DFT results

Bi2 Ca1 Mn2(010) slab [P2_1/m], film 6.1 angstroms in thickness by GGA-PBEsol (remark: not the ground state) -> net magnetic moment 1.34 μB per atom
Ce3 Ge4 In2 La1 [Amm2] by GGA-PBEsol -> net magnetic moment 0.18 μB per atom
Ir2 Mn1 Ni6(100) slab [P-1], film 8.6 angstroms in thickness by HSE (remark: not the ground state) -> net magnetic moment 1.25 μB per atom
PrCrO4 [I41/amd] by HSE -> net magnetic moment 0.50 μB per atom